Computed values

## Y2RhAu (Amm2, #38)
r²SCAN results
maximum ρλ over the transport axes: 22.0 ×10⁻¹⁶ Ω m²

## NiIr2Cu (P4mm, #99)
r²SCAN results
maximum ρλ over the transport axes: 10.9 ×10⁻¹⁶ Ω m²
current spin polarization: 3 %

## BaSbP (P21/m)
r2SCAN+rVV10 results
maximum ρλ over the transport axes: 368 ×10⁻¹⁶ Ω m²

## AgAuAl (I4mm, #107)
r²SCAN results
maximum ρλ over the transport axes: 15.8 ×10⁻¹⁶ Ω m²

## MnTaSe4 (P2/m, #10)
r2SCAN+rVV10 results
maximum ρλ over the transport axes: 126 ×10⁻¹⁶ Ω m²
current spin polarization: 55 %

## Hf2Ta2Pd (I4/mmm, #139)
r²SCAN results
maximum ρλ over the transport axes: 16.6 ×10⁻¹⁶ Ω m²

## SrLa4As5 (Immm, #71)
r2SCAN+rVV10 results
maximum ρλ over the transport axes: 43.0 ×10⁻¹⁶ Ω m²

## Ni3Te2 (Ibam, #72)
r²SCAN results
maximum ρλ over the transport axes: 17.1 ×10⁻¹⁶ Ω m²

## LiV2Se4 (C2/m, #12)
r²SCAN results
maximum ρλ over the transport axes: 243 ×10⁻¹⁶ Ω m²
current spin polarization: 60 %

## CaNiPtGe2 (I-4m2, #119)
r²SCAN results
maximum ρλ over the transport axes: 13.2 ×10⁻¹⁶ Ω m²

## ScCuSi (P21/m, #11)
r²SCAN results
maximum ρλ over the transport axes: 142 ×10⁻¹⁶ Ω m²

## Hf3Ru3GeAs2 (P-62m, #189)
r²SCAN results
maximum ρλ over the transport axes: 33.5 ×10⁻¹⁶ Ω m²